DFT results

Formula	Space group	Case	Functional	Remark	Enthalpy of formation [eV per atom]	experiment
HfSnC2	P3m1	-	DFT (PBE)	-	0.2	-
MnAu	Pm-3m, No. 221	-	DFT-LDA	not the ground state	0.2	-
Ti3Nb3C4	P3m1, No. 156	-	MACE-MPA-0 (machine-learned potential)	-	-0.6	-
VFe2	P-3m1	-	DFT (PBEsol)	-	0.1	-
InGaSe2	I4cm	-	r2SCAN+rVV10	doubtful: it includes the strain energy of another functional's geometry	-0.6	-
NiRh2	Immm, No. 71	-	DFT (PBEsol)	-	0.0	-
ordered In0.5Al0.5YN2	P-4m2, No. 115	-	DFT-LDA	-	-1.3	-
NaYOS	Pmm2, No. 25	-	SevenNet-0+D3(BJ) (machine-learned potential)	-	-2.2	-
cubic perovskite lead metastannate	Pm-3m, No. 221	input space group Pmmm, No. 47	r2SCAN meta-GGA	doubtful: it includes the strain energy of another functional's geometry	-1.5	-
Zr2I3Br3	Pm	-	PET-OMat-S+D3(BJ) (machine-learned potential)	-	-1.5	-
Fe2CoNi	P4/mmm, No. 123	-	DFT (PBEsol)	-	0.0	-
Hf3Zr2Si4N	R3m, No. 160	-	vdW-DF	doubtful: it includes the strain energy of another functional's geometry	-0.7	-
Ni7AuIn4	P2/m, No. 10	-	DFT-LDA	doubtful: it includes the strain energy of another functional's geometry	-0.1	-
Hg2CdTe3	Imm2, No. 44	-	PET-OMat-S (machine-learned potential)	-	-0.3	-
SnB2CrO6	P-1, No. 2	-	PBE+U	-	-2.4	-
Ti4C3N	Pm-3m, No. 221	-	PW91	-	-1.2	-
GaAl7P8	R3m	-	DFT-LDA	doubtful: it includes the strain energy of another functional's geometry	-0.6	-
Ag2CrO4 (silver chromate)	Cmcm, No. 63	-	DFT (PBE)	doubtful: it includes the strain energy of another functional's geometry	-1.0	Ag2CrO4 (Pnma): formation enthalpy = -712 kJ/mol (298 K)
Ta5NbN6	P-6, No. 174	-	DFT (PBE)	-	-1.2	-
HfTa3C2As2	P3m1, No. 156	-	DFT-LDA	doubtful: it includes the strain energy of another functional's geometry	-0.3	-
Co7FeNi8	Fmmm	-	r2SCAN+rVV10	doubtful: it includes the strain energy of another functional's geometry	0.0	-
HfW4C5	R-3m, No. 166	-	DFT (PBEsol)	-	-0.1	-
SnPtS2Se2	Pm, No. 6	-	DFT (PBE)	doubtful: it includes the strain energy of another functional's geometry	-0.4	-
Nb2CSi	R-3m, No. 166	-	r2SCAN meta-GGA	-	-0.5	-